{"compound": "cubic AlHfO6Sr2", "space_group": "Fm-3m, no. 225", "method": "rMS-RPBEl", "cell volume per atom [Å3/atom]": 13}
{"compound": "monoclinic BrOSr", "space_group": "C2/m, no. 12", "system": "at 1.5 GPa", "method": "PET-MAD-S 1.6+D3(BJ) (machine-learned potential)", "cell volume per atom [Å3/atom]": 22}